According to DFT (r2SCAN), hexagonal InGaO3 (space group P63/mmc) has a (s11 + s12) at T = 0 K of 3.15 1/TPa, a s13(0 K) of -1.49 1/TPa and a s33(0 K) of 4.87 1/TPa.

At the DFT (r2SCAN) level, α-cristobalite SiO₂ (space group P4₁2₁2, tetragonal) shows a (s11 + s12) at T = 0 K of 16.8 1/TPa, a s13(0 K) of 3.14 1/TPa and a s33(0 K) of 22.4 1/TPa.